Calculated properties

formula  space group  system  functional  remark  result  measured
rhombohedral PbSnSSe  R3m  (11-20)-oriented surface, 6.4 Å film  PBE  -  mean NN distance 2.652 Å; slab thickness between the outermost nuclei 4.189 Å; smallest interatomic separation 2.538 Å  -
hexagonal BiTeI (bismuth tellurium iodide)  P6_3mc  -  r2SCAN+D4  -  directional harmonic mean hole mass ⟨1/m_h*⟩⁻¹ 0.808 m0  -
orthorhombic V2NbWO8  Imm2  -  PET-OMat-S (machine-learned potential)  doubtful: it relaxed to a cell whose proportions differ from the given one's by over 8%  Hill-averaged shear modulus G_H 82.31 GPa; aggregate Young's modulus Y (VRH) 217.2 GPa; ω_max(Γ) of the simulation cell 789.4 cm-1  -
rhombohedral Bi2Te3 (dibismuth tritelluride)  R-3m  two-dimensional crystal, 2 layers  PBE  -  ionization energy 4.92 eV  Bi2Te3 (R-3m): ionisation energy 5.3 eV (photoemission threshold)
corundum divanadium trioxide  R-3c  (0001)-oriented surface, 4.7 Å film  PBEsol  doubtful  density of states within about 0.2 eV of the Fermi energy 0.649 states/eV per atom; spin polarization ratio near the Fermi energy 88.25 %; largest atomic spin magnetic moment 1.369 μ_B  -
trigonal TaNbCN  P3m1  neutral vacant Ta site, 36-atom cell  PBE  -  density of states within about 0.4 eV of the Fermi energy 0.525 states/eV per atom  -
tetragonal InGa2PSb2  I-4m2  (100)-oriented surface, 4.3 Å film  PET-OMat-S (machine-learned potential)  -  specific surface energy 0.34 J m⁻²  -
trigonal TiSnS4  P3m1  Bi substituting for Sn, 1 in 4  PBE+D3(BJ)  doubtful: the moment doesn't fit the electron count, so bands are partly filled on this k-mesh  total magnetization of the cell 0.556 μ_B; largest atomic spin magnetic moment 0.065 μ_B  -
monoclinic Ta2Nb4N3  C2/m  -  PBE  -  average distance between Nb and its 3 nearest neighbours 2.171 Å; average distance between Ta and its 3 nearest neighbours 2.158 Å  -
α-germanium  -  (111)-oriented surface, 13.0 Å film, hydrogen-capped  r2SCAN  -  ionization energy 4.54 eV  -
trigonal ordered In0.5Ga0.5N  P3m1  (11-20)-oriented surface, 8.4 Å film  LDA  -  ionization energy 5.76 eV  -
hexagonal Nb3S4  P6_3/m  neutral vacant S site (6-fold site), 28-atom cell  rev-vdW-DF2  -  density of states within about 0.4 eV of the Fermi energy 0.487 states/eV per atom  -
orthorhombic Co3NiSi8  Cmmm  Ge substituting for Si (next to 2 Co and 2 Ni), 6.25% Ge  PBEsol  -  density of states within about 0.4 eV of the Fermi energy 0.268 states/eV per atom  -
α-divanadium pentoxide  -  -  LDA  doubtful: it includes the strain energy of another functional's geometry  formation energy from the elements -2.52 eV per atom  formation enthalpy -380.6 kcal/mol (298 K)
orthorhombic VNbSe4  Cmmm  (100)-oriented surface, 8.7 Å film  PBEsol  doubtful  net magnetic moment μ 0.24 Bohr magnetons per atom  -
trigonal CdHgSSe  P3m1  -  PBEsol  -  formation energy from the elements -0.37 eV per atom  -